Computed values

formula & method & remark & neutral defect formation energy (Sn-rich, Ni from fcc Ni) [eV] & neutral defect formation energy (S-rich, Ni from fcc Ni) [eV] \\
\hline
Ni_S in free-standing monolayer 1T-SnS2 & HSE06 hybrid DFT & the same atoms are lower as another defect; a hybrid suits the metal reservoir poorly; a lower bound, as the guest's own compounds aren't counted; not checked against measurements & 1.83 & 2.51 \\